Calculated properties

Q: What does r2SCAN ΔSCF on r2SCAN+rVV10 geometries give for an N atom (in a molecule with no bond to the surface; bonded to 2 C and Hf; one of 3 alike) of intact adsorbed HfCp(NMe2)3 on amorphous SiO2 with 4.1 Si-CH3 per nm² (coverage 0.69 per nm²) (remark: not checked against measurements; one small patch, and a learned potential made the glass)?
A: The core-level shift of N 1s, referenced to N bonded to 2 C and Hf in isolated HfCp(NMe2)3, mean of 3 such atoms is -0.77 eV, the initial-state part of the N 1s shift relative to N bonded to 2 C and Hf in gaseous HfCp(NMe2)3, a mean over 3 such atoms is -0.08 eV and the final-state (screening) part of the N 1s shift relative to N bonded to 2 C and Hf in gaseous HfCp(NMe2)3, a mean over 3 such atoms is -0.69 eV.

Q: What does r2SCAN ΔSCF on r2SCAN+rVV10 geometries give for an N atom (bonded to 2 C, and to Ta of the surface) of intact adsorbed pyridine on am-Ta2O5 with a surface OH concentration of 4.7 per nm² (surface coverage 0.79 nm⁻²) (remark: not checked against measurements; one small patch, and a learned potential made the glass; the surface is metastable, as it has a lower form)?
A: The N 1s BE shift from N bonded to 2 C in gaseous pyridine is -0.20 eV, the initial-state part of the N 1s shift (relative to N bonded to 2 C in gaseous pyridine) is 1.33 eV and the final-state (screening) part of the N 1s shift (relative to N bonded to 2 C in gaseous pyridine) is -1.53 eV.

Task: estimate the r2SCAN ΔSCF on r2SCAN+rVV10 geometries result for an N atom (in C12H31MoN4, which has no bond to the surface; bonded to 2 C and Mo) of reacted Mo(NtBu)2(NMe2)2 (turned into C12H31MoN4 (with H from the slab, with no bond to the surface)) on Ru(0001), with a full layer of H in fcc hollows (coverage 0.63 per nm²) (remark: not checked against measurements; other products may be lower; a charge-transfer final state, so the main line may lie higher).
Answer: core-level N 1s binding-energy shift (relative to N bonded to 2 C and Mo in gaseous Mo(NtBu)2(NMe2)2, after adding the adsorbate-free surface's work function) 0.73 eV and final-state (screening) part of the N 1s shift (relative to N bonded to 2 C and Mo in gaseous Mo(NtBu)2(NMe2)2, after adding the adsorbate-free surface's work function) -1.84 eV

Task: estimate the PBEsol ΔSCF on r2SCAN+rVV10 geometries result for an N atom (bonded to 3 H, and to Zn of the surface; donating 2 H bonds to O) of intact adsorbed NH3 on hydroxylated wurtzite ZnO(0001), with 5.6 bridging OH per nm² (coverage 0.92 per nm²) (remark: not checked against measurements; the slab has an unscreened polarization field; a bond of the surface opens).
Answer: N 1s chemical shift referenced to the nitrogen atom bonded to 3 H in the free NH3 molecule -2.85 eV

Q: What does HSE06 ΔSCF on r2SCAN geometries give for the Ir interstitial (Ir_i) in GaN (gallium mononitride) (charge +3, atom: N with 4 Ga at 2.00 to 2.07 Å and 1 Ir at 2.22 Å, 2.2 Å from the defect) (remark: such values missed their lab check)?
A: The N 1s BE shift vs. pristine crystal is 1.89 eV.

Q: What does RPBE ΔSCF on r2SCAN+rVV10 geometries give for an N atom (bonded to 2 C and Ta, and to Mo of the surface; one of 2 alike) of intact adsorbed Ta(NtBu)(NEt2)3 on bare Mo(110) slab (surface coverage 0.65 nm⁻²) (remark: not checked against measurements)?
A: The core-level N 1s binding-energy shift (relative to N bonded to 2 C and Ta in gaseous Ta(NtBu)(NEt2)3, after adding the adsorbate-free surface's work function) is -0.05 eV.

Task: estimate the r2SCAN ΔSCF result for an N atom (bonded to 1 Al at 1.86 Å and 3 Ta at 2.11 to 2.34 Å; bonded to the added Al; in the electrode's outer plane) at Al on Ta's site (0.3 Å outside the electrode's outer plane) in a stack of TaN(001)/m-HfO2(001)/TaN(001) stack (remark: atoms' shifts narrowly missed their lab check; one small model of the interface; the stack has a lower, rebuilt form; includes a wider rearrangement of the stack).
Answer: ΔEB(N 1s) relative to the same atom in the defect-free system -0.72 eV

Task: estimate the PBEsol ΔSCF on HSE06 geometries result for an N atom (bonded to 1 Si at 1.76 Å and 3 Ga at 1.93 to 2.00 Å; 2.0 Å from the defect's centre; 0.9 Å into the GaN from the interface) at a Ga dangling bond (backed by three N) (charge 0; spin moment 1 μB; 0.7 Å into the GaN from the interface) in a stack of SiO2/GaN(1-100) (remark: atoms' shifts narrowly missed their lab check; one small model of the interface; the mean of any spin-split line).
Answer: N 1s XPS peak shift towards higher binding energy from the mean peak position inside defect-free GaN -0.06 eV

Task: estimate the PBEsol ΔSCF on r2SCAN+rVV10 geometries result for an N atom (in C4H12GaN2; bonded to 2 C and Ga, and to Hf of the surface; one of 2 alike) of the adsorbed product of the step O-H* + Ga(NMe2)3 → O-Ga(NMe2)2* + HNMe2 on monoclinic HfO2(-111) hydroxylated to 2.3 bridged and 2.3 terminal OH groups/nm² (surface coverage 0.76 nm⁻²) (remark: not checked against measurements; the product may have lower forms).
Answer: core-level N 1s binding-energy shift (relative to N bonded to 2 C and Ga in gaseous Ga(NMe2)3) 0.01 eV

Q: What does r2SCAN ΔSCF give for the B–B complex (B_N–B_N) in hexagonal boron nitride (at the measured lattice, charge -2, atom: N with 3 B at 1.38 to 1.44 Å, 2.5 Å from the defect) (remark: such values missed their lab check)?
A: The N 1s BE shift vs. pristine crystal is -2.86 eV, the initial-state component of the nitrogen 1s XPS chemical shift, referenced to the defect-free host is -2.73 eV and the screening contribution to the N 1s binding-energy shift with respect to the pristine crystal is -0.13 eV.

Q: What does r2SCAN ΔSCF on r2SCAN+rVV10 geometries give for an N atom (bonded to 2 C and Hf, and to Ga of the surface; N-C 1.49 to 1.50 Å, N-Hf 2.22 Å, N-surface Ga 2.02 Å) of intact adsorbed Hf(NMe2)4 on clean β-Ga2O3(010) surface (surface coverage 0.73 nm⁻²) (remark: not checked against measurements; the surface is metastable, as it has a lower form; partly dissociated, with a bond stretched by over 18%; a bond of the surface opens)?
A: The N 1s XPS peak shift in binding energy, with N bonded to 2 C and one Hf in vapor-phase Hf(NMe2)4 set to zero is 1.89 eV, the initial-state component of the N 1s XPS chemical shift with respect to N bonded to 2 C and Hf in gaseous tetrakis(dimethylamido)hafnium is 3.00 eV and the core-hole screening contribution to the N 1s core-level shift with respect to N bound to 2 C and Hf in gas-phase TDMAH is -1.11 eV.

Q: What does HSE06 ΔSCF on r2SCAN geometries give for N on O's site next to P on Si's site in HfSiO4 (I41/amd) (charge -2, atom: N with 1 P at 1.56 Å and 2 Hf at 2.11 to 2.14 Å, part of the defect) (remark: such values missed their lab check)?
A: The N 1s BE shift referenced to the nitrogen-on-oxygen defect with charge -1 is 0.25 eV.

Q: What does HSE06 ΔSCF give for an N atom (bonded to 1 H at 1.01 Å and 2 Si at 1.67 to 1.72 Å; 5.7 Å from the defect's centre; 1.5 Å into the amorphous Si3N4 from the interface) at an N vacancy (charge 0; spin moment 1 μB; 1.2 Å into the amorphous Si3N4 from the interface) in a stack of Si3N4 on Si(111) (remark: atoms' shifts narrowly missed their lab check; one small model of the interface; the mean of any spin-split line)?
A: The N 1s BE shift (reference: mean peak position inside the amorphous Si3N4, defect absent) is 0.09 eV.

Q: What does HSE06 ΔSCF on r2SCAN+rVV10 geometries give for an N atom (in Cl5H5HfN3Si2; bonded to H, Si and Hf) of the adsorbed product of the step Hf-N-H* + Si2Cl6 → Hf-N-Si(SiCl3)Cl2* + HCl (earlier: HfCl4 binds at N-H and loses Cl as HCl, then NH3 replaces the grafted group's Cl with NH2, releasing HCl (three times); SiCl3 = trichlorosilyl) on β-Si3N4(0001) termination carrying 6.0 NH2 + 6.0 NH per nm² (surface coverage 0.67 nm⁻²) (remark: not checked against measurements; the product may have lower forms)?
A: The N 1s chemical shift referenced to the nitrogen atom bonded to 3 H in the free NH3 molecule is -5.33 eV.

Task: estimate the r2SCAN ΔSCF on r2SCAN+rVV10 geometries result for an N atom (in C10H30N5Ta; bonded to 2 C and Ta; one of 3 alike) of reacted Ta(NMe2)5 (split into C8H24N4Ta (on Ga and O) and C2H6N (on Ga)) on pristine am-InGaZnO4 surface (surface coverage 0.86 nm⁻²) (remark: not checked against measurements; one small patch, and a learned potential made the glass; other products may be lower).
Answer: N 1s core-level shift referenced to N with 2 C neighbours and one Ta neighbour in Ta(NMe2)5 vapour, averaged over 5 such atoms 0.97 eV, initial-state part of the N 1s shift relative to N bonded to 2 C and Ta in gaseous Ta(NMe2)5, a mean over 5 such atoms 1.81 eV and ΔEFS, final-state part of the N 1s CLS referenced to N bound to 2 C and Ta in gaseous Ta(N(CH3)2)5, mean of 5 such atoms -0.84 eV

Task: estimate the r2SCAN ΔSCF result for Be on Al's site next to Ga on Al's site in wurtzite AlN (P63mc) (charge -1, atom: N with 1 Be at 1.82 Å, 2 Al at 1.86 Å and 1 Ga at 1.93 Å, 1.8 Å from the defect) (remark: such values missed their lab check).
Answer: N 1s BE shift vs. pristine crystal -0.87 eV, initial-state component of the nitrogen 1s XPS chemical shift, referenced to the defect-free host -0.66 eV and screening contribution to the N 1s binding-energy shift with respect to the pristine crystal -0.21 eV

Task: estimate the PBEsol ΔSCF on r2SCAN+rVV10 geometries result for an N atom (bonded to H, and to 3 Ir of the surface) of intact adsorbed NH on Ir(111) with one fcc-bound O atom per four top-layer Ir atoms (2×2 periodicity) (surface coverage 0.98 nm⁻²) (remark: not checked against measurements).
Answer: shift in N 1s core ionisation energy (binding energy plus adsorbate-free surface work function) relative to nitrogen attached to 3 H in NH3 gas -1.48 eV

Task: estimate the HSE06 ΔSCF on r2SCAN+rVV10 geometries result for an N atom (in C7H12HfNO; bonded to 2 C and Hf, and to La of the surface) of the adsorbed product of the step O-Hf(C5H5)(NMe2)2* + H2O → O-Hf(C5H5)(NMe2)(OH)* + HNMe2 (earlier: HfCp(NMe2)3 binds at O-H and loses NMe2 as HNMe2) on hydroxylated hexagonal La2O3(0001), with 10.0 OH per nm² (coverage 0.83 per nm²) (remark: not checked against measurements; one of several forms of this termination; the surface is metastable, as it has a lower form; the product may have lower forms; a little less sure, as it converged slowly).
Answer: core-level shift of N 1s, referenced to N bonded to 2 C and Hf in isolated HfCp(NMe2)3, mean of 3 such atoms -1.53 eV

Task: estimate the PBEsol ΔSCF on r2SCAN+rVV10 geometries result for an N atom (bonded to 2 C and Zr, and to Zr of the surface; one of 3 alike) of intact adsorbed ZrCp(NMe2)3 on bare, unpassivated (-111) surface of the monoclinic polymorph of ZrO2 (surface coverage 0.75 nm⁻²) (remark: not checked against measurements).
Answer: core-electron binding-energy shift, N 1s, relative to N bonded to 2 C and Zr in ZrCp(NMe2)3 gas, averaged over 3 such sites 0.46 eV

Task: estimate the HSE06 ΔSCF result for an N atom (bonded to 4 Ga at 1.95 to 2.00 Å; 3.1 Å from the defect's centre; 6.2 Å into the GaN from the interface at the N face (000-1) of GaN) at an N vacancy (charge 0; spin moment 1 μB; 6.2 Å into the GaN from the interface at the N face (000-1) of GaN) in a stack of pseudomorphic Al0.25Ga0.75N layer on a GaN(0001) substrate (remark: atoms' shifts narrowly missed their lab check; one small model of the interface; the alloy is an ordered stand-in; the mean of any spin-split line).
Answer: N 1s XPS peak shift towards higher binding energy from the mean peak position inside defect-free GaN 0.01 eV

Task: estimate the PBEsol ΔSCF on r2SCAN+rVV10 geometries result for an N atom (bonded to 2 C and Si, and to Cu of the surface) of intact adsorbed SiH3(NMe2) on bare Cu(111) slab (surface coverage 1.14 nm⁻²) (remark: not checked against measurements).
Answer: core-level N 1s binding-energy shift (relative to N bonded to 2 C and Si in gaseous SiH3(NMe2), after adding the adsorbate-free surface's work function) -0.52 eV

Task: estimate the PBEsol ΔSCF on r2SCAN+rVV10 geometries result for an N atom (bonded to 2 C and Zr; one of 3 alike) of intact adsorbed Zr(NEtMe)4 on am-Al2O3 with a surface OH concentration of 7.2 per nm² (surface coverage 0.45 nm⁻²) (remark: not checked against measurements; one small patch, and a learned potential made the glass; the surface is metastable, as it has a lower form; at best metastable, as a reacted form is lower; a bond of the surface opens).
Answer: N 1s core-level shift with respect to N bound to 2 C and Zr in gaseous Zr(NEtMe)4 0.27 eV

Task: estimate the PBEsol ΔSCF on r2SCAN+rVV10 geometries result for an N atom (in C6H18N3Sn; bonded to 2 C and Sn, and to Si of the surface) of reacted Sn(NMe2)4 (split into C6H18N3Sn (on Ge and Si) and C2H6N (on Si)) on pristine Si0.5Ge0.5(100) with buckled dimers in a p(2×2) arrangement (surface coverage 0.82 nm⁻²) (remark: not checked against measurements; one random arrangement of the alloy; other products may be lower).
Answer: N 1s BE shift vs. N bonded to 2 C and Sn in Sn(NMe2)4(g) 0.74 eV

Q: What does PBEsol ΔSCF on r2SCAN+rVV10 geometries give for an N atom (bonded to 2 C and Ta; N-C 1.43 to 1.45 Å, N-Ta 2.04 Å; one of 4 alike) of intact adsorbed Ta(NMe2)5 on clean (001)-oriented C54 TiSi2 surface (surface coverage 0.64 nm⁻²) (remark: not checked against measurements; the thin slab distorts; the surface is metastable, as it has a lower form; at best metastable, as a reacted form is lower; the hole is probably overscreened in this small cell)?
A: The core-level N 1s binding-energy shift (relative to N bonded to 2 C and Ta in gaseous Ta(NMe2)5, a mean over 4 such atoms, after adding the adsorbate-free surface's work function) is -0.49 eV.

Q: What does all-electron r2SCAN ΔSCF on r2SCAN+rVV10 geometries give for an N atom (bonded to 2 H and C) of gaseous ethylamine (EtNH2) (isolated, in vacuum)?
A: The N 1s chemical shift referenced to the nitrogen atom bonded to 3 H in the free NH3 molecule is -0.65 eV.

Q: What does r2SCAN ΔSCF on r2SCAN+rVV10 geometries give for an N atom (in C6H14N; bonded to 2 C, and to Ti of the surface) of the adsorbed product of the step SiH3(NiPr2) → SiH3* + NiPr2* on TiO2(110) (rutile, clean surface) (surface coverage 0.87 nm⁻²) (remark: not checked against measurements; the product may have lower forms)?
A: The ΔEB(N 1s) relative to gaseous SiH3(NiPr2) (reference N bound to 2 C and Si) is -0.40 eV, the initial-state component of the N 1s core-level binding energy shift, referenced to N bonded to 2 C and Si in isolated gas-phase SiH3(NiPr2) is 1.73 eV and the final-state part of the N 1s binding-energy shift vs. N bonded to 2 C and Si in gas-phase SiH3(NiPr2) is -2.13 eV.

Task: estimate the PBEsol ΔSCF on r2SCAN+rVV10 geometries result for an N atom (in a molecule with no bond to the surface; bonded to 3 C; accepting an H bond from O) of intact adsorbed NMe3 on Si(100)(2×1) with 0.5 ML OH and 0.5 ML H paired on each dimer, with OH confined to one side of the row (surface coverage 0.85 nm⁻²) (remark: not checked against measurements; the surface is metastable, as it has a lower form).
Answer: core-level N 1s binding-energy shift (relative to N bonded to 3 C in gaseous NMe3) -0.24 eV